Calculations on the reaction SiH3CH3(g) + H* → SiH2CH3* + H2(g) (exchange with a surface group; the molecule's Si atom gives one of its own H atoms to the leaving group, and takes the surface's) at a surface Si atom on H-covered Si(110) (1.25 nm² cell) with HSE06-D3(BJ)//r2SCAN+rVV10 (remark: not checked against measurements; a lower path may exist) yield an activation barrier (from the adsorbed state) of 2.57 eV, a transition-state energy (relative to the separated reactants) of 2.30 eV, a reverse barrier (from the adsorbed products) of 2.51 eV and an overall barrier (largest rise from any state to a later one, desorption included) of 2.57 eV.

Calculations on the etch step (*O)3Si(SH) + HF(g) → (*O)3SiF + H2S(g) (HF replacing SH) on α-cristobalite SiO2(101) surface with 4.9 single silanols/nm² (1.63 nm² supercell) with HSE06-D3(BJ)//r2SCAN+rVV10 with a CCSD(T) cluster correction (remark: r2SCAN+rVV10 missed its lab check on barriers) yield an activation barrier (from the adsorbed state) of 1.67 eV, a transition-state energy (relative to the separated reactants) of 1.26 eV and a reverse barrier (from the adsorbed products) of 2.29 eV.

Calculations on the reaction N-H* + BCl3 → N-BCl2* + HCl (first ligand exchange) on β-phase Si3N4(0001) with surface group densities of 6.0 nm⁻² (NH2) and 6.0 nm⁻² (NH) (surface cell area 1.50 nm²) with r2SCAN+rVV10 (remark: this method missed its lab check on barriers; the saddle may be that of another motion) yield an activation barrier (from the adsorbed state) of 0.91 eV, a transition-state energy (relative to the separated reactants) of -0.76 eV and a reverse barrier (from the adsorbed products) of 0.18 eV.

Calculations on the reaction H* + H* → H2(g) (recombinative desorption) at the two atoms of one dimer (Si-H and Si-H) on H-covered Ge(001)-2×1, with its top layer of Si (2.56 nm² cell) with HSE06-D3(BJ)//r2SCAN+rVV10 with a ωB97M-V cluster correction (remark: r2SCAN+rVV10 missed its lab check on barriers) yield an activation barrier of 2.84 eV and a reverse barrier (from the adsorbed products) of 0.63 eV.